First-principles data

1. gas-phase abstraction Ir(acac)(cod) + OH → Ir(cyclo[CH2CH2CHCHCH2CHCHCH])(acac) + H2O, acac: acetylacetonate, cod: 1,5-cyclooctadiene: ωB97M-V//ωB97X-D3(BJ) κ_Eckart (highest TS, 100 °C) 1, κ_Eckart (highest TS, 200 °C) 1, κ_Eckart (highest TS, 300 °C) 1, κ_Eckart (highest TS, 400 °C) 1
2. the gas-phase silylation IrCl(CO)3 + SiH4 → Ir(SiH3)(CO)3 + HCl: ωB97M-V//ωB97X-D3(BJ) κ_Eckart (highest TS, 100 °C) 1.2, κ_Eckart (highest TS, 200 °C) 1.1, κ_Eckart (highest TS, 300 °C) 1.1, κ_Eckart (highest TS, 400 °C) 1.1
3. insertion reaction SiH2I2 + SiCl2 → SiH2ISiCl2I in the gas phase: ωB97M-V//ωB97X-D3(BJ) κ_Eckart (highest TS, 100 °C) 1, κ_Eckart (highest TS, 200 °C) 1, κ_Eckart (highest TS, 300 °C) 1, κ_Eckart (highest TS, 400 °C) 1
4. H + MoI4 → HI + MoI3 (abstraction, gas phase): ωB97M-V//ωB97X-D3(BJ) κ_Eckart (highest TS, 100 °C) 1, κ_Eckart (highest TS, 200 °C) 1, κ_Eckart (highest TS, 300 °C) 1, κ_Eckart (highest TS, 400 °C) 1